Simulation summary

scandium aluminum germanide Sc2Al3Ge2, (100) film, roughly 10 angstroms thick, using the ordered phase's crystallographic axes, outermost aluminum atoms replaced by indium; GGA-PBEsol; vacuum work function: 4.08 eV
intermetallic CaLaPt4In2 in P-6m2, Fe replacing Pt (Fe_Pt) (next to 3 Ca, 3 In, 1 La and 4 Pt), 1/16 substitution; PBEsol+SOC; DOS near EF (about ±0.4 eV): 0.538 states/eV per atom; highest spin moment of any atom: 2.706 Bohr magnetons; magnitude of the largest atomic orbital magnetic moment: 0.097 Bohr magnetons
NbCl2BrI in Immm, S replacing Cl (S_Cl), 1/12 substitution; rVV10; net magnetic moment of the simulation cell (spin only): 1 Bohr magnetons; highest spin moment of any atom: 0.427 Bohr magnetons
La3GeN in P4/mbm, (100)-oriented surface, 10.5 Å slab; r²SCAN; DOS near EF (about ±0.2 eV): 0.806 states/eV per atom
manganese iron selenide MnFe3Se4 in P-42m, Au replacing Mn (Au_Mn), 1/4 substitution; r²SCAN; net magnetic moment of the simulation cell (spin only): 2.101 Bohr magnetons; highest spin moment of any atom: 3.858 Bohr magnetons
gallium aluminum antimonide Ga5Al2Sb7 in I-4m2, Ge replacing Sb (Ge_Sb) (site 4 of 4), 1/14 substitution; HSE06 (remark: doubtful: the run may have ended in a false, metastable or unconverged electronic or spin state); theoretical maximum gap around the Fermi energy: 0.904 eV; theoretical energy gap between occupied and unoccupied states: 0.000 eV
rubidium copper gold chloride Rb2CuAuCl6 in I4/mmm, (100)-oriented surface, 7.0 Å slab; HSE06; theoretical bandgap: 1.96 eV
intermetallic Ca2RhAl3 in R-3m, La replacing Ca (La_Ca), 1/8 substitution; r2SCAN+SOC; ΔE_sub: -0.25 eV